Compound; Space group; Case; Method; Remark; Result
rutile magnesium fluoride; -; platinum on the magnesium site; HSE; this charge state isn't settled; "distance from the Pt atom to its nearest neighbour, F (charge +2) 1.92 Å; displacement of the Pt atom from the lattice site (charge +2) 0.00 Å; distance from the Pt atom to its nearest neighbour, F (charge +1) 1.97 Å; displacement of the Pt atom from the lattice site (charge +1) 0.00 Å; distance from the Pt atom to its nearest neighbour, F (charge 0) 2.14 Å; displacement of the Pt atom from the lattice site (charge 0) 0.00 Å"
alpha-AlF3; R-3c; interstitial Pt; HSE; "the guest may have taken a host atom's site; this charge state isn't settled"; "distance from the Pt atom to its nearest neighbour, F (charge +4) 1.89 Å; distance from the Pt atom to its nearest neighbour, F (charge +3) 1.93 Å"